DFT results

Sr10Fe5WMo4O30 (space group P-1)
functional: r2SCAN+U
maximum on-site magnetic moment: 3.93 μB
net magnetization: 0.38 T

Mg15ZrTi16O48 (space group #146)
functional: r²SCAN
remark: the magnetic order is undecided
maximum on-site magnetic moment: 0.18 μB
net magnetization: 0.03 T
spin polarization ratio at the Fermi energy (absolute value): 98 %
energy by which FM order is favored over the best competing order: 2.1 meV per magnetic atom

Cu2Ir13O30 (space group #6)
functional: r²SCAN
remark: the magnetic order is undecided
maximum on-site magnetic moment: 0.56 μB
net magnetization: 0.03 T
spin polarization ratio at the Fermi energy (absolute value): 0.00 %
energy by which FM order is favored over the best competing order: -3 meV per magnetic atom

Li7CaCo10Al12 (space group Amm2)
functional: r²SCAN
remark: the magnetic order is undecided
maximum on-site magnetic moment: 0.82 μB
net magnetization: 0.00 T
spin polarization ratio at the Fermi energy (absolute value): 0.00 %